DFT results

1. CdZnSi2As4 in I-4, No. 82: r2SCAN calculated density 4.88 g/cm³, formation energy ΔEcp relative to the most competing phases 12 meV atom⁻¹, cohesion energy 3.15 eV/atom
2. V in Im-3m: r2SCAN+rVV10 ΔHf 0.00 eV/atom
3. Y6CoTe2 in Amm2, (001) surface: r2SCAN surface energy per unit area 0.80 J/m2
4. strontium nickel tungstate in I4/m, No. 87: r2SCAN+U equilibrium crystal shape (ECS) elongation 1.047, flatness of the minimum-surface-energy crystal shape 1, Wulff area fraction of the main facet family 32 %, mean surface energy of the equilibrium morphology 1.23 J/m2, formation energy ΔEf for a 5 nm crystallite -2.508 eV/atom, sphericity (Wulff construction) 0.95
5. Cu2GaBSe4 in I-4: DD-RSH-CAM with spin-orbit coupling theoretical bandgap difference (lowest direct − fundamental, DD-RSH-CAM) 0.00 eV
6. AgBi2F12 in P-1, (101) surface: r2SCAN+D4 surface energy per unit area 0.18 J/m2
7. Ag2HfTe3 in C2/m, No. 12: HSE06 with spin-orbit coupling theoretical electronic band gap 0.89 eV
8. CdIn4Sb4S in R3m, No. 160: HSE06 theoretical lowest direct bandgap 0.28 eV
9. Ta2Nb3 in Fmmm, No. 69, P interstitial defect: r2SCAN (remark: sensitive to the k-mesh) binding energy of a single interstitial P atom 0.77 eV
10. TaNbO2N2 in C2/m: r2SCAN V/N 13.5 Å³/atom
11. Li5GaGe2O8(021) in Cc, No. 9: r2SCAN (remark: may be polar) surface energy per unit area 1.07 J/m2
12. VNi4Ge(13-1) in C2/m, No. 12: r2SCAN surface energy per unit area 2.00 J/m2
13. Cu7Ti10S20 in Cm, No. 8: r2SCAN+rVV10 compression modulus 87 GPa
14. Nb5Ga3B in P6_3/mcm, No. 193: r2SCAN ΔHf -0.55 eV/atom
15. Y4AsTe3 in Cmmm, No. 65: PBEsol theoretical electronic band gap 0.00 eV
16. CuGaGeTe4 in I-4, No. 82: the study of doping limits (r2SCAN+rVV10, against HSE06's band edges) n-type pinning energy below the CBM 0.17 eV, EF − EV at the p-type doping limit 0.05 eV